Calculations on ligand substitution in aqueous medium according to [Ag(H<sub>2</sub>O)<sub>4</sub>]⁺ + C<sub>2</sub>H<sub>4</sub>NO<sub>2</sub>⁻ → [Ag(C<sub>2</sub>H<sub>4</sub>NO<sub>2</sub>)(H<sub>2</sub>O)<sub>2</sub>] + 2 H<sub>2</sub>O (ligand, in any protonation state: glycinate) with PBE0-D3(BJ)/SMD//B3LYP-D4 with 12 explicit outer waters (remark: the same calculation in ωB97M-V/SMD missed its lab check; the method's mean absolute error on like measurements is 2.2 log units) yield a lg K for complex formation at 25 °C of 3.4. Calculations on the dissociation of ICl<sub>3</sub> into ICl<sub>2</sub> and Cl in the gas phase with B2GP-PLYP-D3(BJ)//ωB97X-D3(BJ) (remark: not checked against measurements) yield a BDE at 0 K of 1.52 eV. With HISS, we obtain for F on O's site in amorphous In-Ga-Zn oxide (In:Ga:Zn = 1:3:2) (at an O site originally bonded to Ga at 1.86 Å, Ga at 1.87 Å, Ga at 2.19 Å, In at 2.30 Å) (remark: a learned potential made the glass; not checked against measurements; one site in one model) a V_O filling energy per ½F<sub>2</sub> (charge 0 vacant, +1 occupied, ε<sub>F</sub> at the CBM, negative if energy is released) of -3.76 eV and a V_O filling energy per ½F<sub>2</sub> (charge +2 vacant, +1 occupied, ε<sub>F</sub> at the CBM, negative if energy is released) of -5.14 eV. Calculations on the reaction Si2H6* → SiH3SiH2* + H* on Ru(0001) precovered with 5.9 O per nm² (1.02 nm² cell) with harmonic transition-state theory on RPBE//rev-vdW-DF2 (remark: an adsorbate has partly split; it may split as it lands) yield a log10 of the rate constant of the forward reaction in s⁻¹ at 200 °C of 12.8, a log10 of the rate constant of the forward reaction in s⁻¹ at 300 °C of 12.9 and a log10 of the rate constant of the forward reaction in s⁻¹ at 400 °C of 12.9. With PBEsol + Boltzmann transport, we obtain for hexagonal PtPb (remark: the same calculation in r2SCAN missed its lab check) an electron-phonon resistivity at 295 K along [100] of 13.1 uOhm cm, a phonon-limited electrical resistivity along c at 295 K of 27.6 uOhm cm and a directionally averaged electron-phonon resistivity at 295 K of 15.8 uOhm cm. Calculations on methanol adsorbed on clean Co(0001) (adsorbed as the whole molecule, 1.19 per square nanometre) with r2SCAN+rVV10 yield a sum of the net atomic Bader charges over the adsorbate of 0.00 e, an adsorbate-induced work-function shift, Δφ of -0.97 eV and an absolute value of the Hirshfeld magnetic moment on the adsorbate of 0.03 μB. Calculations on the gas-phase dissociative electron attachment e⁻ + Ga(NMe2)2 → Ga(NMe2) + NMe2⁻ with r2SCAN-D4//ωB97X-D3(BJ) (remark: not checked against measurements) yield an E<sub>th</sub> (thermochemical, 0 K) of 0.64 eV. Calculations on the fourth intermediate in the aqueous cleavage of the Si-O bond of SiF3-OSi(OH)3 (a cluster model of SiO2) by NH3 (3 further explicit waters, etchant at 1 mol/L, associative path; at this point: adduct) with ωB97M-V/SMD//B3LYP-D4 yield a Wiberg bond index of the Si–O bond to the leaving group of 0.35, a net atomic charge of the silicon centre from intrinsic atomic orbitals of 1.95 e, a leaving O atom charge (IAO) of -0.86 e and a Wiberg bond order of the new Si–N bond of 0.46. With HSE06-D3//r2SCAN+rVV10, we obtain for atomic F adsorbed on bare monoclinic HfO2(001) (coverage 0.95 per nm²) (remark: not checked against measurements; the surface is metastable, as it has a lower form; a bond of the surface opens) a binding energy to the surface (negative if bound) of -3.63 eV and an adsorption energy with respect to 1/2 F<sub>2</sub>(g) of -2.85 eV. With a mean-field microkinetic model on rev-vdW-DF2 (worse than guessing on published processes), we obtain for thermal ALD of Ir on Ir(111) from IrH(CO)4, then N2O (doses: 10 Pa for 2 s then 100 Pa for 10 s, with 5 s purges) (remark: this model missed its lab check; the model has no sink for the precursor's carbon, so any that stays limits growth; unlimited, CVD-like growth from an endless supply of gas; the outcome rests on a by-product's vapour pressure, which is very unsure) a net Ir growth per cycle at 400 °C of 120000 atoms/nm². With ωB97M-V//r2SCAN+rVV10, we obtain for iPrCpH adsorbed on α-cristobalite SiO2(101) with 4.9 single silanols per nm² (adsorbed as the whole molecule, 0.61 per square nanometre) (remark: the same calculation in r2SCAN+rVV10 missed its lab check) a binding energy to the surface (negative if bound) of -0.78 eV. With r2SCAN, we obtain for an In atom (bonded to 6 O; to 5 O without the defect; 2.61 Å from the defect) at an O vacancy (charge +2; the missing O was bonded to 2 In and 1 Ga; nearest metals In at 2.1 Å, Ga at 2.5 Å, In at 2.6 Å, In at 3.2 Å and In at 3.3 Å) in amorphous In-Ga mixed oxide with a molar In-to-Ga ratio of 1:1 (remark: such values missed their lab check, which had only other elements; a learned potential made the glass; includes a lasting rearrangement of the glass) a ¹¹⁵In quadrupolar coupling constant C_Q of 184 MHz and an EFG asymmetry parameter η of 0.81. With ωB97M-V/C-PCM//B3LYP-D4, we obtain for the aqueous cleavage of the Si-O bond of Si(OH)-O at a corner of the prism Si6O9, on the edge between its two triangles, whose other corners bear H (a cluster model of SiO2) by HF (associative attack at 1 molar etchant, with 3 more water molecules included explicitly) (remark: this method missed its lab check) a relative free energy of the product complex (PC) at 25 °C, with the sum of the isolated reactants set to zero of 12.7 kJ mol⁻¹. Calculations on the reaction SiH2I2 → SiH2I* + I* on amorphous Si<sub>3</sub>N<sub>4</sub> surface with 4.3 NH<sub>2</sub> nm⁻² and 4.3 NH nm⁻² (1.16 nm² periodic slab, gas held at 10 Pa) with transition-state theory on r2SCAN+rVV10 (remark: this method missed its lab check on sticking probabilities; its edge-sharing tetrahedra may be unusually reactive; one patch of a glass that a learned potential made; the adsorbed molecule has a nearly broken bond; the product can fall back, so it assumes a further step that takes 1 s; the slab has a lower form; with estimated vibrations) yield a log10 of the site-normalized net reaction rate in s⁻¹ at 150 °C, with competing channels neglected of -3.8, a log10 of the site-normalized net reaction rate in s⁻¹ at 250 °C, with competing channels neglected of -6.0, a log10 of the site-normalized net reaction rate in s⁻¹ at 350 °C, with competing channels neglected of -7.5 and a log10 of the site-normalized net reaction rate in s⁻¹ at 450 °C, with competing channels neglected of -8.5. With r2SCAN+rVV10, we obtain for Pd adatom on a freestanding h-BN monolayer a q at E<sub>F</sub> = E<sub>VBM</sub> + E<sub>g</sub>/2 of 0.00 e. With r2SCAN+rVV10, we obtain for 5-atom Al cluster on the Cu(100) surface (most stable of the structures adsorbed flat) a minimum intra-cluster Al-Al bond length of 2.61 Å, a closest contact with a surface Cu atom of 2.41 Å, a m<sub>s</sub> of the cluster (Hirshfeld, net) of 0.0 μB and an adhesion energy relative to the free cluster frozen in its supported geometry (positive = bound) of 11.66 eV. Calculations on interstitial F in zinc-blende SiGe in F-43m (an ordered alloy, charge +1, atom: F with 1 Si at 1.69 Å and 1 Ge at 1.97 Å, part of the defect) with PBEsol ΔSCF on r2SCAN geometries (remark: such values missed their lab check, which had only other elements; metastable, as the same atoms form a lower defect; one k-point can split like atoms by about 0.3 eV) yield a F 1s XPS chemical shift vs. interstitial F (q = -1) of 3.15 eV. Calculations on tetragonal Hf<sub>0.5</sub>Zr<sub>0.5</sub>O<sub>2</sub> (P42/nmc) (in-plane lattice fixed to the polar phase's (111) plane at +1% biaxial strain, most stable orientation of this phase, one Hf<sub>16</sub>Zr<sub>16</sub>O<sub>64</sub> special quasirandom structure) with r2SCAN+rVV10 yield a cell volume per cation of 33.57 Å^3 and a mean in-plane stress (tensile positive) of 2.2 GPa. Calculations on silver diffusion via vacancies in ditantalum nitride (Ta<sub>2</sub>N) in #162 (Ta-site species + V_Ta pair, chemical-potential range cut off by elemental precipitation or spontaneous vacancies, stability against other compounds not imposed) with PBEsol on r2SCAN geometries (remark: the same calculation in r2SCAN missed its lab check; diffusion in real samples may be far faster) yield an activation energy of diffusion with equilibrium vacancies, Ta-rich of 6.44 eV and an activation energy of diffusion with equilibrium vacancies, N-rich of 4.85 eV. Calculations on SiCl<sub>3</sub>* → SiCl<sub>2</sub>* + Cl* on Ni(111) with rev-vdW-DF2 (remark: not checked against measurements) yield a reaction energy at infinite separation of the adsorbed species of -0.64 eV. Calculations on gaseous RuO2(OH)2 (name: dihydroxodioxoruthenium) with ωB97M-V without VV10//ωB97X-D3(BJ) yield a magnitude of the dipole moment of 2.08 D. Calculations on the complex formed by a nitrogen monovacancy and boron at the silicon position in disilicon dinitride oxide (Si<sub>2</sub>N<sub>2</sub>O) in #36 (q = -1, S = 1/2, approximately C1 symmetry) with DD-PBE0 on HSE06 geometries (remark: this charge is never the stable one) yield a total boron spin population of 0.28 electrons, a total nitrogen spin population of 0.16 electrons, a total oxygen spin population of 0.09 electrons and a total silicon spin population of 0.47 electrons. With HSE06+D3(BJ)//r2SCAN+rVV10, we obtain for a single In adatom on Si(100)-(2×1), with one H on each dimer atom (unreacted with the surface) (remark: the same calculation in r2SCAN+rVV10 missed its lab check; the program warned about an electronic state) an energy gain on adsorption of an isolated atom, E(slab) + E(free atom) − E(adatom/slab) of 1.33 eV. With PBE0-D3(BJ)//ωB97X-D3(BJ), we obtain for the Sb⁻ + CF<sub>3</sub> channel in DEA to Sb(CF<sub>3</sub>) in the gas phase (remark: not checked against measurements) an E<sub>th</sub> (thermochemical, 0 K) of 0.94 eV. Calculations on the gas-phase reaction Al(iPr-amd)(CH3)2 → Al(CH3)2 + iPr-amd (iPr-amd: N,N'-diisopropylacetamidinate) with a collision-limit estimate on ωB97M-V//PBE0-D3(BJ) with Lindemann falloff (remark: not checked against measurements) yield a log10 of the upper-bound rate coefficient in s⁻¹ (300 °C, 100 Pa N<sub>2</sub> buffer gas) of -26.8. With PBEsol, we obtain for magnesium substituted for hafnium in a stack of orthorhombic Hf<sub>0.5</sub>Zr<sub>0.5</sub>O<sub>2</sub> sandwiched between TiN(111) electrodes with 5.6 extra oxygen atoms per square nanometer (3.0 Å from the electrode's outer plane at interface 1, at a site bonded to 7 O, 6.3×10¹³ per cm²) (remark: one site in one model; not checked against measurements) a formation energy at the electrode's Fermi level (against hcp Mg and hcp Hf) of -0.21 eV. With RPBE//r2SCAN+rVV10, we obtain for the etch reaction ZnCl2(s) + en(g) → ZnCl2(en)(g) (en = ethylenediamine) of bulk ZnCl<sub>2</sub> crystal in Pna21 (remark: only r2SCAN+rVV10 has a lab check's verdict) a ΔE<sub>overall</sub> per atom removed of -0.65 eV. With ωB97M-V//ωB97X-D3(BJ), we obtain for H loss from MoHCl<sub>3</sub>⁺ to give MoCl<sub>3</sub>⁺ in the gas phase (remark: not checked against measurements) an energy change on dissociation at 0 K of 2.44 eV. Calculations on an O atom (bonded to 1 Si at 1.63 Å and 2 Hf at 2.26 to 2.30 Å; 1.8 Å into the amorphous SiO2 from the SiO2/HfO2 interface nearest the channel's upper face) in a stack of HfO2/nitrided SiO2 on Si(001) with PBEsol ΔSCF on HSE06 geometries (remark: atoms' shifts narrowly missed their lab check; one small model of the interface) yield an O 1s binding energy shift with respect to the average peak position within the amorphous SiO<sub>2</sub> on the upper surface of the channel of -0.92 eV, an initial-state contribution to the O 1s core-level shift relative to the mean line position inside the amorphous SiO<sub>2</sub> on the upper face of the channel of -0.33 eV and a core-hole relaxation part of the O 1s chemical shift with respect to the interior average of the amorphous SiO<sub>2</sub> on the channel's upper surface of -0.59 eV. With r2SCAN-D4//ωB97X-D3(BJ), we obtain for the gas-phase dissociative ionization e⁻ + InCl2(SMe) → InCl(SMe)⁺ + Cl + 2 e⁻ (remark: not checked against measurements) an E<sub>th</sub> (thermochemical, 0 K) of 11.19 eV. Calculations on tetrakis(dimethylamido)molybdenum adsorbed on a full inhibitor layer of bis(dimethylamino)dimethylsilane (bound by SiMe2(NMe2)2 + H* → SiC4H12N* + C2H7N; 1.8 per nm²) on non-crystalline Al<sub>2</sub>O<sub>3</sub> with 7.2 surface OH groups per square nanometer (1.11 nm² periodic slab, gas held at 10 Pa) with transition-state theory on r2SCAN+rVV10 (remark: not checked against measurements; one patch of a glass that a learned potential made; the slab has a lower form; with estimated vibrations) yield a log10 of the equilibrium site occupancy (fraction of sites) by the intact molecule at 250 °C, neglecting reactions of -9.7. With r2SCAN + T-matrix and Boltzmann transport, we obtain for molybdenum at the carbon position in 4H-silicon carbide (4H, C(h) site, q = +2, Mo off-site in an interstitial-vacancy-like geometry, no phonon-carrier scattering, n<sub>def</sub> = 1e20 cm⁻³, isotropic average) (remark: this method missed its lab check on dopants that give free carriers; the defect's scattering is probably a little low) a relative decrease in lattice thermal conductivity κ<sub>L</sub> at 300 K of 72 % and a 1/κ<sub>defective</sub> − 1/κ<sub>pristine</sub> at 300 K of 6.0 m K/kW.